Computed values

formula; system; theory; remark; log10 of the uptake rate on Ru(0001) over that on dried SiO2 (150 °C)
bare Ru(0001) versus dried amorphous SiO2, with strained, exposed Si and 1.4 free OH per nm²; "initial uptake of tricarbonyl(trimethylenemethane)ruthenium after the inhibitor aniline (100 Pa; a full layer wherever it stays), precursor at 10 Pa"; transition-state theory on optB88-vdW//r²SCAN+rVV10 (no better than guessing on published processes); "r2SCAN+rVV10 missed its lab check on sticking probabilities; first steps on ideal surfaces, not a film's selectivity; one patch of a glass that a learned potential made; the slab has a lower form; this approach missed its lab check on selectivity; uptake on Ru(0001) may be too high; uptake on dried SiO2 may be too high"; 10.0